{"formula": "CaRh2GaSi", "sg": "P4/nmm, #129", "case": "substitutional Cu impurity at the Ga site (Cu_Ga), 1-in-6 replacement", "xc": "DFT (r2SCAN)", "lattice constant a [Å]": 4.125, "lattice constant c [Å]": 9.996, "mean distance from the doped site to its 4 nearest neighbours [Å]": 2.530, "change in volume per atom [%]": -0.568}
{"formula": "Mg2Y3In", "sg": "P-3m1", "case": "(10-10) surface, 9.1 Å film", "xc": "hybrid DFT (HSE06)", "calculated band gap [eV]": 0.00}
{"formula": "Ti13Ni2", "sg": "P-1", "xc": "PET-OMat-S (machine-learned potential)", "lowest optical phonon at the zone centre (negative if imaginary) [cm⁻¹]": 39.82}
{"formula": "SrCa4O5", "sg": "C2/m, #12", "xc": "r2SCAN+D3(BJ)-ATM", "hole mass (harmonic mean over directions) [m_e]": 0.885}
{"formula": "Ga2TeS", "sg": "P-3m1, #164", "case": "2D sheet, 2-layer-thick film", "xc": "TM", "electron affinity [eV]": 4.36}
{"formula": "Sn2SiTe2SeS", "sg": "Cm", "xc": "DFT (PBEsol)", "volume [Å³ per atom]": 32.2}
{"formula": "Y4GeBi2Te", "sg": "P2/m, #10", "case": "substitutional Sb impurity at the Te site (Sb_Te), 1-in-4 replacement", "xc": "optB88-vdW", "density of states within about 0.4 eV of the Fermi level [states/eV per atom]": 0.247}
{"formula": "V5Si", "sg": "Cmmm", "xc": "DFT (PBEsol)", "remark": "without LO-TO splitting", "highest zone-center phonon [cm⁻¹]": 393}